[r²SCAN+rVV10] La-doped tetragonal (P42/nmc) Hf0.5Zr0.5O2 with La on 6.25% of cation sites and compensating vacancies on 1.56% of O sites, stress-free, one quasi-random Hf15Zr15La2O63 cell (remark: not checked against measurements; the tetragonal cell is distorted, and is tetragonal only on average; the atoms moved further after the cell was relaxed, which leaves some stress): VRH bulk modulus = 192 GPa, arithmetic mean of the Voigt and Reuss shear moduli = 57 GPa